First-principles data

Compound	Space group	Case	Method	net spin within the atom's Voronoi cell [electrons]
diamond cubic Si	Fd-3m	interstitial Fe, charge 0, spin 1, about Td symmetry, nucleus: Si with 4 Si at 2.36 Å, 5.94 Å from the atom with the most spin, mean of 12 alike	r2SCAN on HSE06 geometries	0.001